DFT results

Within LDA, a parallel bilayer of H-WTe2 on GaS midway between AbbA BcB and AbbA CaC stacking (sites labeled bottom to top, uppercase for anions and lowercase for cations, strained to the same lattice parameter) (remark: not checked against measurements) is found to have an energy relative to AbbA BcB stacking of 7.33 meV per unit cell, an interlayer spacing between the facing atomic planes of 3.351 Å and an electrostatic potential step (vacuum above minus below) of 16.9 mV.